First-principles data

compound & case & functional & result & experiment \\
\hline
1T-PtSe2 & silicon replacing selenium, 1 in 18 & r2SCAN+D3(BJ) & unit cell dimension a 3.744 Å; lattice constant c 4.945 Å; average of the 3 shortest interatomic distances from the doping site 2.448 Å; lattice volume change on a per-atom basis -4.817 % & - \\
antifluorite Li2Te & - & DFT-PBEsol & unit cell dimension a 6.447 Å; mass density 3.507 g/cc; nearest-neighbor distance averaged over all atoms 2.792 Å; average bond length from Te to its 8 closest atoms 2.792 Å & a = 6.51 Å (cF12), density 3.39 g/cm³ (fluorite, X-ray) \\